- monoclinic InGa$_2$B$_2$Sb$_5$ (Cm, #8), neutral vacancy on the Ga sublattice (site 2 of 2), 30-atom cell, chemical potentials of the pure elements: HSE06 (remark: doubtful: it includes the strain energy of another functional's geometry) defect formation energy 1.65 eV
- rhombohedral In$_2$Ga$_2$STe$_3$ (R3m, #160), neutral Te antisite on the In site (next to 3 S and 3 Te), 32-atom cell, chemical potentials of the pure elements: HSE06 (remark: doubtful: it includes the strain energy of another functional's geometry) defect formation energy 1.28 eV
- PuIr2 (Fd-3m), neutral Pu vacancy, 24-atom cell, Pu-rich: BEEF-vdW (remark: doubtful: it includes the strain energy of another functional's geometry) defect formation energy 3.31 eV
- HfV6P4 (P-6m2), neutral Hf-on-V antisite (4-fold site), 33-atom cell, from the pure elements: r²SCAN+SOC (remark: doubtful: it includes the strain energy of another functional's geometry) defect formation energy 1.15 eV
- rhombohedral Ti$_2$Ta$_2$Ru$_3$Cu (R3m, #160), neutral vacancy on the Ti sublattice (next to 3 Cu and 5 Ru), 32-atom cell, chemical potentials of the pure elements: r²SCAN+D3(BJ)-ATM (remark: doubtful) defect formation energy 2.30 eV
- HfNbSn2S8, neutral Sn vacancy (site 2 of 2) in a sheet, 36-atom cell, from the pure elements: PET-OMat-S (machine-learned potential) defect formation energy 3.35 eV
- Y8ZnTe4Se3 (R-3m), neutral Te vacancy (site 1 of 2), 32-atom cell, from the pure elements: GAM (remark: doubtful: it includes the strain energy of another functional's geometry) defect formation energy 2.73 eV
- monoclinic YCu$_4$Ga$_8$ (C2/m, #12), neutral C interstitial defect, 26-atom cell, chemical potentials of the pure elements: r2SCAN defect formation energy 2.22 eV